DFT results

Formula & Case & Functional & Remark & Result \\
\hline
a free-standing (001) film of 6 cation layers cut from monoclinic (P21/c) HfO2 & 2×1 cell, bare, doped with 2 Sc for Hf and 1 O vacancy per 53 Å² cell, dopants in the second cation layer & one-shot HSE06 on r²SCAN+rVV10 orbitals and geometries & not checked against measurements & Sc substitution energy, bixbyite-structure Sc₂O₃ consumed and monoclinic HfO₂ produced 0.654 eV per Sc \\
freestanding Hf₀.₅Zr₀.₅O₂ membrane with (101) faces and 6 cation layers, derived from the tetragonal P42/nmc polymorph & indexed on a 3.6 × 3.6 × 5.2 Å cell, Hf and Zr in alternate planes, bare, doped with 2 Sc for Hf and 1 O vacancy per 45 Å² cell, dopants in the outermost cation layer & one-shot HSE06 on r²SCAN+rVV10 orbitals and geometries & not checked against measurements; the doped film is only metastable & Sc substitution energy, bixbyite-structure Sc₂O₃ consumed and monoclinic HfO₂ produced -0.172 eV per Sc \\
slab model of the monoclinic ZrO₂ (1̄11) surface (P21/c, free-standing, 6 cation layers) & bare, doped with 2 Sc for Zr and 1 O vacancy per 44 Å² cell, dopants in the middle layers & one-shot HSE06 on r²SCAN+rVV10 orbitals and geometries & not checked against measurements & Sc substitution energy, bixbyite-structure Sc₂O₃ consumed and monoclinic ZrO₂ produced 0.723 eV per Sc \\